First-principles data

gaseous YCl3(NCMe) (name: (acetonitrile)trichloroyttrium) was studied in ωB97M-V//ωB97X-D3(BJ), where its energy change on structural relaxation of the cation after vertical ionization equals -1.01 eV and its ΔE for anion relaxation from the neutral equilibrium structure equals -1.04 eV.